Calculated properties

compound, case, method, remark, "second-moment width √M2 of the full In, Ga and H ESR hyperfine envelope [mT]", "standard deviation of the full EPR spectrum due to In, Ga and H hyperfine splittings excluding the largest-contributing nucleus [mT]", spin PR (fraction of the ~170-atom supercell)
amorphous InGaZnO4 (a-InGaZnO4), "interstitial H (charge 0; as H on metal; nearest metals Zn at 1.8 Å, Zn at 2.7 Å, Ga at 3.0 Å, Ga at 3.3 Å and Ga at 3.3 Å)", HSE06 on r2SCAN geometries, not checked against measurements; a learned potential made the glass; this form is never the stable one in HSE06, 21.0, 1.2, 0.022